r²SCAN run on In3Pd2 (P4/mbm, tetragonal), (100) face, 7.3 Å thick finished: calculated band gap = 0.0 eV
LDA run on scandium monosilicide (Pnma, orthorhombic), (001) face, 7.9 Å thick finished: calculated band gap = 0.0 eV; vs experiment: bulk ScSi (Cmcm): band gap 0 eV (metallic, no gap)
HSEsol run on Sn2CuAu (P-3m1, trigonal), (10-10) face, 7.3 Å thick finished: calculated band gap = 0.0 eV
vdW-DF-C09 run on CuCr2Ti2Te8 (Imm2, orthorhombic) finished: calculated band gap = 0.0 eV
r²SCAN run on AlGaAsSb (R3m, rhombohedral) (remark: doubtful: the gap is so narrow that the bands may be crossed or inverted) finished: calculated band gap = 0.1 eV
HISS run on VCsCl6 (F-43m, cubic) finished: calculated band gap = 2.6 eV
r2SCAN-L run on indium monobismuthide (P2/m, monoclinic) finished: calculated band gap = 0.0 eV
LDA run on In6TeSe3S4 (P1, triclinic) finished: calculated band gap = 0.0 eV
HISS run on CoNiCu (P4mm), (110) surface, 6.9 Å film finished: calculated band gap = 0.0 eV
r²SCAN run on Ir2YP2, slab cut parallel to the (100) plane, approximately 8 Å thick, indexed in the ordered unit cell, with Pt on the outermost Ir sites finished: calculated band gap = 0.0 eV
HISS run on Sc2PAs (R-3m, rhombohedral) finished: calculated band gap = 0.0 eV
r²SCAN run on FeIrCo4 (Pmmm) (remark: not the ground state) finished: calculated band gap = 0.0 eV
WC run on GaIr2Hf (Fmmm, orthorhombic) finished: calculated band gap = 0.0 eV
HSE06 run on GaSrN (P4/nmm, tetragonal), (100) face, 13.2 Å thick finished: calculated band gap = 0.0 eV
PBEsol run on Cu2IrMg4 (R-3m, rhombohedral) finished: calculated band gap = 0.0 eV
HISS run on ZnMgS2 (I-42d, tetragonal) finished: calculated band gap = 4.5 eV
LDA run on Pb2SrO2Cl2 (C2/m, monoclinic), two-dimensional crystal, 1 ML finished: calculated band gap = 2.9 eV
OFR2 run on Pb3Li8 (C2/m, monoclinic) finished: calculated band gap = 0.0 eV
LDA (VWN) run on Zr2SSe3 (P-1) finished: calculated band gap = 0.2 eV
HSE06 run on PbKF2Br (Cmcm, orthorhombic), (100) face, 8.9 Å thick finished: calculated band gap = 5.0 eV
HSE06 run on SrRh2As2 (I4/mmm), (100) surface, 4.0 Å film finished: calculated band gap = 0.0 eV
HISS run on Cu3Sr2O5 (Cmmm, orthorhombic) finished: calculated band gap = 0.0 eV
HSE06 run on Pt2LaGe (Cmcm, orthorhombic), (100) face, 10.2 Å thick finished: calculated band gap = 0.0 eV
HSE06 run on Pt2Ta (Immm, orthorhombic), (010) face, 9.8 Å thick finished: calculated band gap = 0.0 eV
HSE06 run on Pd8As2P (C2/m, monoclinic) finished: calculated band gap = 0.0 eV
HISS run on MoTa3, slab cut parallel to the (100) plane, film thickness ~9 Å, {110}-oriented with respect to the parent cubic axes, W in place of the outermost Mo finished: calculated band gap = 0.0 eV
HSE06 run on Ni2BaSi (R-3m, rhombohedral) finished: calculated band gap = 0.0 eV
r²SCAN run on Al4PtSi (R-3m, rhombohedral), (10-10) face, 3.7 Å thick finished: calculated band gap = 0.0 eV
rSCAN run on CuAgCs2Br6 (I4/mmm, tetragonal) (remark: doubtful: the gap is so narrow that the bands may be crossed or inverted) finished: calculated band gap = 0.1 eV
HSE03 run on dichromium carbide (R-3m, rhombohedral), (11-20) face, 5.5 Å thick finished: calculated band gap = 0.0 eV
r2SCAN+D3(BJ)-ATM run on CdZn3Zr8O2 (P1, triclinic) finished: calculated band gap = 0.0 eV
HSE06 run on Au8Ti (I4/mmm, tetragonal) finished: calculated band gap = 0.0 eV